Computed values

Within harmonic transition-state theory on optB88-vdW//rev-vdW-DF2, the decomposition of adsorbed SiHCl3 to adsorbed SiHCl2 and adsorbed Cl on silicon-terminated tetragonal MoSi2(112) with 8.1 preadsorbed chlorine atoms per square nanometer (surface cell area 1.24 nm²) (remark: the same calculation in rev-vdW-DF2 missed its lab check on clean surfaces' barriers; the layer has a lower arrangement that the search missed; the surface itself rearranges; the layer rearranges into a higher form than its reference, and a lower one may exist; may include a further rebuilding of the surface) is found to have a log10 γ (reaction probability per gas-phase collision with the surface, no blocking by the layer, 300 °C) of -24.1.